Computed values

monoclinic BaErAgS$_3$ [No. 12] by DFT-r2SCAN (remark: 4f levels left out) → energy above hull 11 meV/atom, density 5.76 g/cm³
trigonal KBaInF$_6$ [No. 163] by DFT-r2SCAN → energy above hull 85 meV/atom, cohesive energy 4.47 eV/atom, density 4.15 g/cm³